Calculated properties

Within DFT-r2SCAN, Co<sub>3</sub>RuPd<sub>2</sub> (P4/mmm) is found to have a formation energy of 0.1 eV/atom. In experiments on Ba(N3)2 (P21/m), the formation enthalpy is -22 kJ/mol. Ba(N3)2 (Fddd) was studied in DFT-HSE06, where its formation energy equals -0.1 eV/atom. HfMo<sub>7</sub>N<sub>12</sub> (Cm) was studied in DFT-PBEsol, where its formation energy equals -0.7 eV/atom. When RuSi (phase not stated) is measured, the formation enthalpy is -84.5 kJ/mol (298 K). ruthenium monosilicide (I4/mmm) was studied in DFT-r2SCAN, where its formation energy equals -0.5 eV/atom. W<sub>5</sub>B<sub>2</sub>S (I4/mcm) was studied in DFT-r2SCAN, where its formation energy equals 0.0 eV/atom. Within DFT-r2SCAN, Y<sub>2</sub>CoAl (P6<sub>3</sub>/mmc) is found to have a formation energy of -0.2 eV/atom. Within r2SCAN+U, Cr<sub>2</sub>GeSb<sub>4</sub>O<sub>13</sub> (Cc) is found to have a formation energy of -1.7 eV/atom. Within DFT-r2SCAN, SrLu<sub>2</sub>Hf<sub>4</sub>S<sub>12</sub> (P-31m) is found to have a formation energy of -2.0 eV/atom. Mg<sub>2</sub>NiS<sub>2</sub>O<sub>6</sub>F<sub>8</sub> (C2/m) was studied in r2SCAN+rVV10, where its formation energy equals -2.2 eV/atom. Within r2SCAN+rVV10, Pb26BeS27 (R3m) is found to have a formation energy of -0.7 eV/atom. AlSiTe<sub>3</sub> (P-31m) was studied in r2SCAN+rVV10, where its formation energy equals -0.3 eV/atom. PtGeSi (F-43m) was studied in DFT-r2SCAN, where its formation energy equals -0.3 eV/atom. CaLu<sub>4</sub>ZrN<sub>6</sub> (C2/m) was studied in DFT-r2SCAN, where its formation energy equals -1.9 eV/atom. Within DFT-PBEsol, CaHf<sub>4</sub>N<sub>6</sub> (Cmcm) is found to have a formation energy of -1.7 eV/atom. Within DFT-r2SCAN, Hf4TiN5 (I4/m) is found to have a formation energy of -1.9 eV/atom. Within HSEsol, BeIn<sub>15</sub>As<sub>15</sub>S (R3m) is found to have a formation energy of -0.4 eV/atom. NdMg<sub>2</sub>P<sub>2</sub> (P-3m1) was studied in DFT-r2SCAN, where its formation energy equals -1.1 eV/atom. Sm12ScPd11AgSn11 (Amm2) was studied in DFT-r2SCAN, where its formation energy equals -0.9 eV/atom. NaLaCuWO6 (P21/m) was studied in DFT-HSE06, where its formation energy equals -2.2 eV/atom. Within DFT-r2SCAN, Sr<sub>8</sub>O<sub>7</sub>(O<sub>2</sub>) (P4/mmm) is found to have a formation energy of -2.8 eV/atom. Ba3Ir2O9 (P63/mmc) was studied in DFT-r2SCAN, where its formation energy equals -1.9 eV/atom. LuAgS<sub>2</sub> (Pnma) was studied in DFT-HSE06, where its formation energy equals -1.5 eV/atom. Within DFT-r2SCAN, Sm<sub>2</sub>Th<sub>2</sub>UO<sub>10</sub> (R-3m) is found to have a formation energy of -3.9 eV/atom. LiAg<sub>24</sub>Ca<sub>7</sub>F<sub>48</sub> (P1) was studied in DFT-r2SCAN, where its formation energy equals -2.0 eV/atom.